formula; symmetry; case; functional; result
Sc₅Al₂P₇; C2/m; biaxially strained by -2% in the (010) plane; DFT-PBEsol; "mean density of states in a window of roughly ±0.4 eV centred on E_F 0.167 states/eV per atom; total energy per atom referenced to zero strain 12.06 meV/atom; half-trace of the in-plane stress tensor (compression negative) -5.642 GPa"
thortveitite-type Mn2P2O7; C2/m; -0.5% biaxial strain in the (100) plane; DFT (LDA); "distance from Mn to its farthest first-shell neighbor 2.248 Å; strain along the (100) plane normal 0.419 %"